DFT results

## SnSiS3 [R3c]
r²SCAN+rVV10 results
remark: doubtful: the cell and its end members may not have kept one structure
excess enthalpy over a mechanical mixture of R-3 Si2S3 and R-3 Sn2S3: -100.3 meV/atom